an isolated pair of neutral H and Ni atoms, lowest electronic state found, relative to the separate atoms
functional: scalar-relativistic MP2
remark: not checked against measurements
V(r = 0.6 Å): 29.79 eV
V(r = 0.7 Å): 15.62 eV
V(r = 0.8 Å): 7.871 eV
V(r = 0.9 Å): 3.368 eV
V(r = 1 Å): 0.624 eV

F–Ca pair (neutral atoms, isolated), lowest electronic state found, relative to the separated-atom limit
functional: scalar-relativistic r2SCAN
remark: not checked against measurements
V(r = 0.4 Å): 842.0 eV
V(r = 0.45 Å): 631.5 eV
V(r = 0.5 Å): 471.0 eV
V(r = 0.6 Å): 257.6 eV
V(r = 0.7 Å): 143.4 eV
V(r = 0.8 Å): 82.65 eV

an isolated pair of neutral Si and Sc atoms, lowest electronic state found, relative to the separate atoms
functional: scalar-relativistic CCSD(T)
remark: not checked against measurements
V(r = 0.45 Å): 910.0 eV
V(r = 0.5 Å): 676.4 eV
V(r = 0.6 Å): 404.2 eV
V(r = 0.7 Å): 263.5 eV
V(r = 0.8 Å): 179.3 eV
V(r = 0.9 Å): 118.8 eV

Se–Cs pair (neutral atoms, isolated), lowest electronic state found, relative to the separated-atom limit
functional: scalar-relativistic Hartree-Fock
remark: not checked against measurements
V(r = 1.3 Å): 77.88 eV
V(r = 1.4 Å): 54.16 eV
V(r = 1.5 Å): 37.71 eV
V(r = 1.6 Å): 26.39 eV
V(r = 1.8 Å): 13.12 eV
V(r = 2 Å): 6.264 eV

Co–Rb pair (neutral atoms, isolated), lowest electronic state found, relative to the separated-atom limit
functional: scalar-relativistic r2SCAN
remark: not checked against measurements
V(r = 0.6 Å): 905.2 eV
V(r = 0.7 Å): 528.4 eV
V(r = 0.8 Å): 299.9 eV

Cd–Ir pair (neutral atoms, isolated), lowest electronic state found, relative to the separated-atom limit
functional: scalar-relativistic MP2
remark: not checked against measurements; lacks spin-orbit coupling, which matters here
V(r = 1.8 Å): 7.601 eV
V(r = 2 Å): 1.975 eV
V(r = 2.2 Å): 0.203 eV
V(r = 2.4 Å): -0.689 eV

Au–Pb pair (neutral atoms, isolated), lowest electronic state found, relative to the separated-atom limit
functional: scalar-relativistic Hartree-Fock
remark: not checked against measurements
V(r = 1 Å): 407.7 eV
V(r = 1.1 Å): 263.8 eV

He–Cr pair (neutral atoms, isolated), lowest electronic state found, relative to the separated-atom limit
functional: scalar-relativistic LDA
remark: not checked against measurements
V(r = 0.05 Å): 9665.1 eV
V(r = 0.07 Å): 6128.0 eV
V(r = 0.1 Å): 3632.5 eV
V(r = 0.125 Å): 2565.4 eV
V(r = 0.15 Å): 1907.0 eV
V(r = 0.2 Å): 1152.0 eV

O–Cu pair (neutral atoms, isolated), lowest electronic state found, relative to the separated-atom limit
functional: scalar-relativistic PBE0
remark: not checked against measurements
V(r = 0.4 Å): 901.7 eV
V(r = 0.45 Å): 625.1 eV
V(r = 0.5 Å): 441.4 eV
V(r = 0.6 Å): 233.4 eV
V(r = 0.7 Å): 131.6 eV
V(r = 0.8 Å): 76.94 eV

Ca–Sr pair (neutral atoms, isolated), lowest electronic state found, relative to the separated-atom limit
functional: scalar-relativistic PBE0
remark: not checked against measurements
V(r = 0.6 Å): 794.3 eV
V(r = 0.7 Å): 499.3 eV
V(r = 0.8 Å): 323.5 eV
V(r = 0.9 Å): 212.2 eV
V(r = 1 Å): 141.3 eV
V(r = 1.1 Å): 97.30 eV

C–Tl pair (neutral atoms, isolated), lowest electronic state found, relative to the separated-atom limit
functional: scalar-relativistic ωB97M-V
remark: not checked against measurements
V(r = 0.5 Å): 792.0 eV
V(r = 0.6 Å): 445.8 eV
V(r = 0.7 Å): 257.5 eV

Cd–Ba pair (neutral atoms, isolated), lowest electronic state found, relative to the separated-atom limit
functional: scalar-relativistic MP2
remark: not checked against measurements
V(r = 1.8 Å): 14.95 eV
V(r = 2 Å): 8.270 eV
V(r = 2.2 Å): 4.876 eV
V(r = 2.4 Å): 2.924 eV
V(r = 2.6 Å): 1.780 eV
V(r = 2.8 Å): 1.125 eV

an isolated pair of neutral Ni and Ga atoms, lowest electronic state found, relative to the separate atoms
functional: scalar-relativistic Hartree-Fock
remark: not checked against measurements
V(r = 2 Å): 1.835 eV

Sc–Cr pair (neutral atoms, isolated), lowest electronic state found, relative to the separated-atom limit
functional: scalar-relativistic MP2
remark: not checked against measurements; less sure, as one determinant describes the pair poorly; far from CCSD(T), as second order isn't enough
V(r = 1.5 Å): 1.591 eV

Na–As pair (neutral atoms, isolated), lowest electronic state found, relative to the separated-atom limit
functional: scalar-relativistic Hartree-Fock
remark: not checked against measurements
V(r = 0.5 Å): 737.8 eV
V(r = 0.6 Å): 436.6 eV
V(r = 0.7 Å): 263.0 eV
V(r = 0.8 Å): 156.5 eV
V(r = 0.9 Å): 95.42 eV
V(r = 1 Å): 60.50 eV

an isolated pair of neutral S and Zr atoms, lowest electronic state found, relative to the separate atoms
functional: scalar-relativistic MP2
remark: not checked against measurements
V(r = 0.2 Å): 11613.9 eV
V(r = 0.25 Å): 7107.8 eV
V(r = 0.3 Å): 4646.9 eV
V(r = 0.35 Å): 3222.5 eV
V(r = 0.4 Å): 2327.4 eV
V(r = 0.45 Å): 1671.1 eV

Pt–Hg pair (neutral atoms, isolated), lowest electronic state found, relative to the separated-atom limit
functional: scalar-relativistic r2SCAN
remark: not checked against measurements; lacks spin-orbit coupling, which matters here
V(r = 2 Å): 2.556 eV
V(r = 2.2 Å): 0.019 eV
V(r = 2.4 Å): -0.773 eV

an isolated pair of neutral N and Ne atoms, lowest electronic state found, relative to the separate atoms
functional: scalar-relativistic r2SCAN
remark: not checked against measurements
V(r = 2.2 Å): 0.241 eV
V(r = 2.4 Å): 0.097 eV
V(r = 2.6 Å): 0.034 eV

Ca–Tl pair (neutral atoms, isolated), lowest electronic state found, relative to the separated-atom limit
functional: scalar-relativistic r2SCAN
remark: not checked against measurements; lacks spin-orbit coupling, which matters here
V(r = 1 Å): 181.9 eV
V(r = 1.1 Å): 121.5 eV
V(r = 1.2 Å): 82.60 eV
V(r = 1.3 Å): 56.88 eV
V(r = 1.4 Å): 39.52 eV
V(r = 1.5 Å): 27.52 eV

an isolated pair of neutral Al and Tl atoms, lowest electronic state found, relative to the separate atoms
functional: scalar-relativistic LDA
remark: not checked against measurements
V(r = 0.6 Å): 863.9 eV
V(r = 0.7 Å): 517.7 eV
V(r = 0.8 Å): 325.2 eV
V(r = 0.9 Å): 206.3 eV

Br–W pair (neutral atoms, isolated), lowest electronic state found, relative to the separated-atom limit
functional: scalar-relativistic ωB97M-V
remark: not checked against measurements; lacks spin-orbit coupling, which matters here
V(r = 1.1 Å): 133.4 eV
V(r = 1.2 Å): 86.67 eV
V(r = 1.3 Å): 55.43 eV
V(r = 1.4 Å): 35.19 eV
V(r = 1.5 Å): 21.77 eV
V(r = 1.6 Å): 12.70 eV

B–Ag pair (neutral atoms, isolated), lowest electronic state found, relative to the separated-atom limit
functional: scalar-relativistic ωB97M-V
remark: not checked against measurements
V(r = 0.125 Å): 10715.3 eV
V(r = 0.15 Å): 7781.1 eV
V(r = 0.2 Å): 4606.6 eV
V(r = 0.25 Å): 2925.0 eV
V(r = 0.3 Å): 1922.4 eV
V(r = 0.35 Å): 1308.5 eV

Nb–Xe pair (neutral atoms, isolated), lowest electronic state found, relative to the separated-atom limit
functional: scalar-relativistic PBE0
remark: not checked against measurements
V(r = 1.4 Å): 62.17 eV
V(r = 1.5 Å): 42.73 eV
V(r = 1.6 Å): 29.46 eV
V(r = 1.8 Å): 13.85 eV
V(r = 2 Å): 6.229 eV
V(r = 2.2 Å): 2.586 eV

La–Bi pair (neutral atoms, isolated), lowest electronic state found, relative to the separated-atom limit
functional: scalar-relativistic PBE0
remark: not checked against measurements
V(r = 0.9 Å): 614.2 eV
V(r = 1 Å): 394.5 eV
V(r = 1.1 Å): 259.5 eV

P–Zn pair (neutral atoms, isolated), lowest electronic state found, relative to the separated-atom limit
functional: scalar-relativistic MP2
remark: not checked against measurements
V(r = 0.2 Å): 8566.7 eV
V(r = 0.25 Å): 5360.7 eV
V(r = 0.3 Å): 3500.9 eV
V(r = 0.35 Å): 2353.1 eV
V(r = 0.4 Å): 1636.4 eV
V(r = 0.45 Å): 1179.4 eV

Li–Bi pair (neutral atoms, isolated), lowest electronic state found, relative to the separated-atom limit
functional: scalar-relativistic MP2
remark: not checked against measurements
V(r = 0.4 Å): 813.3 eV
V(r = 0.45 Å): 591.8 eV
V(r = 0.5 Å): 442.0 eV
V(r = 0.6 Å): 262.7 eV

N–In pair (neutral atoms, isolated), lowest electronic state found, relative to the separated-atom limit
functional: scalar-relativistic LDA
remark: not checked against measurements
V(r = 1.6 Å): -0.450 eV
V(r = 1.8 Å): -2.134 eV
V(r = 2 Å): -2.611 eV

Mn–Kr pair (neutral atoms, isolated), lowest electronic state found, relative to the separated-atom limit
functional: scalar-relativistic LDA
remark: not checked against measurements
V(r = 0.25 Å): 9348.0 eV
V(r = 0.3 Å): 6152.3 eV
V(r = 0.35 Å): 4173.0 eV
V(r = 0.4 Å): 2842.7 eV
V(r = 0.45 Å): 2008.4 eV
V(r = 0.5 Å): 1469.0 eV

Mg–Rb pair (neutral atoms, isolated), lowest electronic state found, relative to the separated-atom limit
functional: scalar-relativistic MP2
remark: not checked against measurements
V(r = 0.3 Å): 3465.5 eV
V(r = 0.35 Å): 2362.6 eV
V(r = 0.4 Å): 1679.7 eV
V(r = 0.45 Å): 1239.1 eV
V(r = 0.5 Å): 937.3 eV
V(r = 0.6 Å): 542.6 eV

F–Fe pair (neutral atoms, isolated), lowest electronic state found, relative to the separated-atom limit
functional: scalar-relativistic CCSD(T)
remark: not checked against measurements
V(r = 1.5 Å): -3.019 eV

Ne–Si pair (neutral atoms, isolated), lowest electronic state found, relative to the separated-atom limit
functional: scalar-relativistic LDA
remark: not checked against measurements
V(r = 2.4 Å): -0.055 eV
V(r = 2.6 Å): -0.080 eV
V(r = 2.8 Å): -0.075 eV

an isolated pair of neutral Ca and Br atoms, lowest electronic state found, relative to the separate atoms
functional: scalar-relativistic Hartree-Fock
remark: not checked against measurements
V(r = 1.2 Å): 63.12 eV
V(r = 1.3 Å): 44.42 eV
V(r = 1.4 Å): 31.62 eV
V(r = 1.5 Å): 22.10 eV
V(r = 1.6 Å): 14.89 eV
V(r = 1.8 Å): 5.547 eV